DFT results

crystal	space group	case	method	remark	result
LiC12	#191	2D sheet, 1L nanosheet	PBE+D3(BJ)	-	DOS at the Fermi level 0.190 states/eV per atom
In	-	slab cut parallel to the (111) plane, thickness ~9 Å, Sn replacing the outermost In atoms	revPBE	doubtful	DOS at the Fermi level 0.688 states/eV per atom
CsCl-type CoFe(110) slab	-	film thickness 16.1 Å	PW91	-	DOS at the Fermi level 0.612 states/eV per atom; spin polarization near the Fermi level -50.78 %; maximum spin magnetic moment on a single atom 2.891 μ_B
Ta5Nb	#10	-	r2SCAN+D3(BJ)-ATM	-	DOS at the Fermi level 1.172 states/eV per atom
HfMoP2	Imm2	-	GGA-PBE	-	DOS at the Fermi level 0.149 states/eV per atom
PtCdPb	P4/nmm	-	DFT-LDA	doubtful: the k-mesh, or the interpolation on it, may be too coarse	DOS at the Fermi level 0.429 states/eV per atom
Mn3Pt	#194	-	GGA-PBEsol	-	DOS at the Fermi level 0.485 states/eV per atom
MoN	-	slab cut parallel to the (11-20) plane, thickness ~7 Å, Ti replacing the outermost Mo atoms	GGA-PBE	-	DOS at the Fermi level 0.422 states/eV per atom; spin polarization near the Fermi level 45.32 %; maximum spin magnetic moment on a single atom 0.271 μ_B
CdI2-type PtSe2	-	-	DFT-LDA	-	DOS at the Fermi level 0.298 states/eV per atom; ⟨vF⟩ 4.126 10⁵ m/s
Co	-	slab cut parallel to the (111) plane, thickness ~10 Å, Pd replacing the outermost Co atoms	vdW-DF	-	DOS at the Fermi level 1.034 states/eV per atom; spin polarization near the Fermi level -66.27 %; maximum spin magnetic moment on a single atom 1.730 μ_B
γ-TiCu(001) slab	#129	film thickness 11.7 Å	GGA-PBE	-	DOS at the Fermi level 1.271 states/eV per atom
TiNbS4(010) slab	#65	film thickness 8.4 Å	GGA-PBE	-	DOS at the Fermi level 0.676 states/eV per atom
PtNiGeSi(100) slab	#31	film thickness 3.6 Å	GGA-PBEsol	-	DOS at the Fermi level 0.743 states/eV per atom
ordered NiGe0.5Si0.5(010) slab	#26	film thickness 5.6 Å	r2SCAN+rVV10	-	DOS at the Fermi level 0.647 states/eV per atom
NiSi(010) slab	#59	film thickness 6.5 Å	AM05	-	DOS at the Fermi level 0.344 states/eV per atom
Ni2GaAs(100) slab	#31	film thickness 10.4 Å	r2SCAN meta-GGA	-	DOS at the Fermi level 0.434 states/eV per atom
1T-TiSSe	#156	2D sheet, 2L	r2SCAN+SOC	-	DOS at the Fermi level 0.147 states/eV per atom
La3PTe2(110) slab	#139	film thickness 6.3 Å	GGA-PBEsol	-	DOS at the Fermi level 0.655 states/eV per atom
CaZrSi2	-	slab cut parallel to the (010) plane, around 8 Å in thickness, indices relative to the ordered structure's axes, outermost Ca exchanged for La	DFT-LDA	doubtful	DOS at the Fermi level 0.872 states/eV per atom
TaTiSi2(010) slab	#26	film thickness 14.9 Å	GGA-PBEsol	doubtful	DOS at the Fermi level 0.527 states/eV per atom
FeB-type TiSi	Pnma	(010) surface, 9.1 Å film	GGA-PBEsol	-	DOS at the Fermi level 0.445 states/eV per atom
FeNbSe4	#8	2D sheet, 1L nanosheet	r2SCAN+rVV10	-	DOS at the Fermi level 0.234 states/eV per atom
YInN2	P4/mmm	(110) surface, 4.8 Å film	GGA-PBE	doubtful: the k-mesh, or the interpolation on it, may be too coarse	DOS at the Fermi level 0.082 states/eV per atom
TiSnS2Se2	#6	2D sheet, 1L nanosheet	DFT-LDA	-	DOS at the Fermi level 0.199 states/eV per atom